First-principles data

| formula | space group | system | functional | remark | highest phonon wavenumber at q = 0 (without LO–TO splitting) [cm^-1] |
|---|---|---|---|---|---|
| Heusler MnCo2Si | Fm-3m | +1.5% biaxial strain in the (110) plane | HSE06 hybrid DFT | without LO-TO splitting | 323 |
| tetragonal HgPb3Te4 | P4/mmm | - | GFN1-xTB (tight binding) | without LO-TO splitting | 161 |
| monoclinic AgAuRb2S2 | C2/m | - | r2SCAN meta-GGA | without LO-TO splitting | 344 |
| orthorhombic Ga3AlSr4O10 | Fmm2 | - | r2SCAN meta-GGA | without LO-TO splitting | 745 |